Calculated properties

Crystal & System & Method & Remark & Result \\
\hline
cyclo[CCHCH(O)CH2CH2CH]* + O* → cyclo[CCCH2CH2CH(O)CH]* + OH* on W(110) & - & optB88-vdW//rev-vdW-DF2 & the same calculation in rev-vdW-DF2 missed its lab check & activation barrier from the separately adsorbed reactants 1.17 eV \\
reaction Ru(C6H6)(chd)* → Ru(chd)* + C6H6* on Ru(0001) precovered with 1.3 chd per nm² & 1.59 nm² cell, chd: 1,3-cyclohexadiene & optB88-vdW//rev-vdW-DF2 & the same calculation in rev-vdW-DF2 missed its lab check on clean surfaces' barriers; the search may have missed a lower arrangement of the layer; the path may rise further; only an estimate, as no saddle converged & activation barrier from the adsorbed reactant 0.98 eV \\
reaction Ti(HN(CH3)2)(N(CH3)2)(NH)* → Ti(N(CH3)2)(NH)* + HN(CH3)2* on N/Ti-terminated TiN(100) & - & harmonic transition-state theory on r2SCAN+rVV10//rev-vdW-DF2 & the same calculation in rev-vdW-DF2 missed its lab check on barriers & log10 of the forward rate constant in s⁻¹ (200 °C) 7.1; log10 of the forward rate constant in s⁻¹ (300 °C) 8.0; log10 of the forward rate constant in s⁻¹ (400 °C) 8.6; log10 of the backward rate constant in s⁻¹ (300 °C, per site at unit coverages) 8.4 \\
single Rh adatom on bare wurtzite ZnO(10-10) & - & PBEsol & the same calculation in r2SCAN+rVV10 missed its lab check on barriers & hopping diffusion barrier in the easiest direction 0.387 eV; hopping diffusion barrier in the second easiest direction 0.979 eV \\